[HSE06 hybrid DFT] Hf3Al4B2 (space group R32): density of states within about 0.4 eV of the Fermi energy = 0.110 states/eV per atom
[DFT (PBEsol)] Ca4Ru3IrGa2Si2 (space group Fmm2): density of states within about 0.4 eV of the Fermi energy = 0.528 states/eV per atom, G_VRH = 36.09 GPa, VRH-averaged elastic modulus E = 90.79 GPa, maximum zone-centre vibrational frequency of the computational cell = 382.2 cm-1, formation energy referenced to the P4mm phases of Ca2Ir2GaSi and Ca2Ru2GaSi = -12.05 meV atom⁻¹, Poisson's ratio from the Hill-averaged bulk and shear moduli = 0.258
[AM05] Ga3PNSb (space group Cm): density of states within about 0.4 eV of the Fermi energy = 0.161 states/eV per atom
[MS0] MnRh2Sn (space group I4/mmm): density of states within about 0.4 eV of the Fermi energy = 0.272 states/eV per atom, maximum local spin moment = 4.011 Bohr magnetons
[MS1] Si3Sb4 (space group Fd-3m): density of states within about 0.4 eV of the Fermi energy = 0.579 states/eV per atom
[r2SCAN meta-GGA] Sr2LaFeRu2O9 (space group P-3m1): density of states within about 0.4 eV of the Fermi energy = 0.186 states/eV per atom, spin polarisation near the Fermi level = -97.59 %, maximum zone-centre vibrational frequency of the computational cell = 718.4 cm-1, maximum local spin moment = 3.855 Bohr magnetons
[DFT (PBEsol)] BaSr3Ni4Si4 (space group I4mm), at 2 GPa: density of states within about 0.4 eV of the Fermi energy = 0.697 states/eV per atom
[vdW-DF3-opt1] TiMo3S2Se6 (space group P3m1), -4.5% biaxial strain in the (0001) plane, other dimensions held: density of states within about 0.4 eV of the Fermi energy = 0.234 states/eV per atom
[HSE06 hybrid DFT] CdTi2C (space group Cm): density of states within about 0.4 eV of the Fermi energy = 0.456 states/eV per atom
[r²SCAN+rVV10] TiRhCo2 (space group P4/mmm): density of states within about 0.4 eV of the Fermi energy = 1.104 states/eV per atom
[DFT (PBEsol)] GePb2 (space group P3m1): density of states within about 0.4 eV of the Fermi energy = 0.304 states/eV per atom, G_VRH = 11.63 GPa, VRH-averaged elastic modulus E = 31.52 GPa, c11 = 50.45 GPa, c12 = 28.44 GPa, c13 = 27.02 GPa
[HISS] Fe6Al3VSi2 (space group Cmmm): density of states within about 0.4 eV of the Fermi energy = 0.268 states/eV per atom
[r2SCAN meta-GGA] Hf2Nb3Mo (space group Cmmm): density of states within about 0.4 eV of the Fermi energy = 1.072 states/eV per atom, maximum zone-centre vibrational frequency of the computational cell = 211.2 cm-1, formation energy referenced to the Cmmm phases of Hf5Mo and Nb5Mo = 44.12 meV atom⁻¹
[rev-vdW-DF2] Ca2HfZrSb2P2 (space group P2/m): density of states within about 0.4 eV of the Fermi energy = 0.190 states/eV per atom, formation energy referenced to the P2/m phases of Ca2HfZrSb4 and Ca2HfZrP4 = 121.3 meV atom⁻¹
[rev-vdW-DF2] Zr4Ta4Se3S (space group I4mm), on the lattice of Ti4Ta4Se3S: density of states within about 0.4 eV of the Fermi energy = 0.492 states/eV per atom
[r2SCAN meta-GGA] NbTi5C6 (space group P-3m1): density of states within about 0.4 eV of the Fermi energy = 0.203 states/eV per atom
[mBEEF] Ni9GaGe2 (space group P-3m1): density of states within about 0.4 eV of the Fermi energy = 0.545 states/eV per atom, spin polarisation near the Fermi level = -36.89 %, maximum local spin moment = 0.227 Bohr magnetons
[r²SCAN+D4] Ag4In (space group I4/m): density of states within about 0.4 eV of the Fermi energy = 0.267 states/eV per atom
[HISS] Hf2MoPt (space group P4/mmm): density of states within about 0.4 eV of the Fermi energy = 0.482 states/eV per atom
[HSE06 hybrid DFT] Zr8AgAuGa2 (space group P422): density of states within about 0.4 eV of the Fermi energy = 0.902 states/eV per atom, maximum zone-centre vibrational frequency of the computational cell = 239.6 cm-1, formation energy referenced to the I422 phases of Zr4AgGa and Zr4AuGa = 1.902 meV atom⁻¹
[WC] Pd9AgAu2 (space group P-3m1): density of states within about 0.4 eV of the Fermi energy = 1.268 states/eV per atom
[r2SCAN meta-GGA] TiVRhPt (space group Pmmm): density of states within about 0.4 eV of the Fermi energy = 1.052 states/eV per atom, maximum zone-centre vibrational frequency of the computational cell = 289.4 cm-1, formation energy referenced to the P4/mmm phases of V2RhPt and Ti2RhPt = 27.15 meV atom⁻¹
[vdW-DF3-opt1] Sr2Ni2In3Sn3 (space group C2): density of states within about 0.4 eV of the Fermi energy = 0.440 states/eV per atom
[DFT (PBEsol)] Ti4CoCuAl4 (space group Amm2): density of states within about 0.4 eV of the Fermi energy = 0.797 states/eV per atom, G_VRH = 68.53 GPa, VRH-averaged elastic modulus E = 175.3 GPa, maximum zone-centre vibrational frequency of the computational cell = 342.6 cm-1, formation energy referenced to the I4mm phases of Ti2CoAl2 and Ti2CuAl2 = 12.81 meV atom⁻¹, Poisson's ratio from the Hill-averaged bulk and shear moduli = 0.279
[r2SCAN meta-GGA] In6GaSb7 (space group R3m): density of states within about 0.4 eV of the Fermi energy = 0.057 states/eV per atom
[r2SCAN meta-GGA] La6Sb3Se2S (space group C2/m), +3% uniaxial strain along [010]: density of states within about 0.4 eV of the Fermi energy = 0.473 states/eV per atom, strain energy = 11.76 meV atom⁻¹, tension-positive uniaxial stress = 3.732 GPa
[rev-vdW-DF2] CaRh2Sn2 (space group Fmmm): density of states within about 0.4 eV of the Fermi energy = 0.459 states/eV per atom
[r2SCAN meta-GGA] Ga7P3Bi3Sb (space group R3m): density of states within about 0.4 eV of the Fermi energy = 0.091 states/eV per atom
[r²SCAN+D3(BJ)-ATM] Nb4TeSe (space group Imma): density of states within about 0.4 eV of the Fermi energy = 0.562 states/eV per atom, formation energy referenced to the P4/nmm phases of Nb2Se and Nb2Te = -1.266 meV atom⁻¹
[r2SCAN meta-GGA] Mn2BiS (space group C2/m): density of states within about 0.4 eV of the Fermi energy = 0.322 states/eV per atom, spin polarisation near the Fermi level = -11.44 %, maximum local spin moment = 4.362 Bohr magnetons
[r2SCAN meta-GGA] Co3NiSi8 (space group Pm-3m), +3% biaxial strain in the (110) plane: density of states within about 0.4 eV of the Fermi energy = 0.287 states/eV per atom, strain energy = 20.91 meV atom⁻¹, average in-plane normal stress (+ tensile, − compressive) = 8.465 GPa
[r²SCAN+SOC] Ga4N3As (space group Cm): density of states within about 0.4 eV of the Fermi energy = 0.053 states/eV per atom